Calculated properties

## B33 NiHf
r2SCAN meta-GGA results
Ni–Ni nearest-neighbor distance: 2.61 Å
Hf–Ni nearest-neighbor distance: 2.64 Å

## Ti2Pb2Cs2O7 (#164)
r2SCAN meta-GGA results
Ti–O nearest-neighbor distance: 1.81 Å
Pb–O nearest-neighbor distance: 2.20 Å
Cs–O nearest-neighbor distance: 3.24 Å

## Ga3ZnLa4 (#139)
r2SCAN meta-GGA results
La–Ga nearest-neighbor distance: 3.25 Å
La–Zn nearest-neighbor distance: 3.27 Å

## RhHf2 (#139)
r2SCAN meta-GGA results
Hf–Rh nearest-neighbor distance: 2.82 Å

## NpScYO6 (#163)
r2SCAN+U results
Np–O nearest-neighbor distance: 2.06 Å
Sc–O nearest-neighbor distance: 2.11 Å
Y–O nearest-neighbor distance: 2.31 Å

## Fr3PuO4(OH)2·3H2O (#15)
r2SCAN+U results
O–H nearest-neighbor distance: 0.97 Å
Pu–O nearest-neighbor distance: 1.86 Å
Fr–O nearest-neighbor distance: 3.14 Å

## CaLu2S4 (Pnma)
r2SCAN meta-GGA results
Lu–S nearest-neighbor distance: 2.65 Å
Ca–S nearest-neighbor distance: 2.86 Å

## RhMnCs2H6 (#164)
r2SCAN meta-GGA results
Rh–H nearest-neighbor distance: 1.73 Å
Mn–H nearest-neighbor distance: 1.97 Å
Cs–H nearest-neighbor distance: 3.25 Å

## Cu5Lu3Tl2S8 (#8)
r2SCAN meta-GGA results
Cu–S nearest-neighbor distance: 2.24 Å
Lu–S nearest-neighbor distance: 2.60 Å
Tl–Cu nearest-neighbor distance: 2.86 Å
Tl–S nearest-neighbor distance: 3.03 Å

## SnIrV (#216)
r2SCAN meta-GGA results
Ir–Sn nearest-neighbor distance: 2.62 Å
V–Ir nearest-neighbor distance: 2.62 Å

## CaZr2Ir2 (I4/mmm)
r2SCAN meta-GGA results
Ir–Ir nearest-neighbor distance: 2.56 Å
Zr–Ir nearest-neighbor distance: 2.69 Å
Ca–Ir nearest-neighbor distance: 3.44 Å

## Fe2MoGe3 (#26)
r2SCAN meta-GGA results
Fe–Ge nearest-neighbor distance: 2.39 Å
Mo–Ge nearest-neighbor distance: 2.56 Å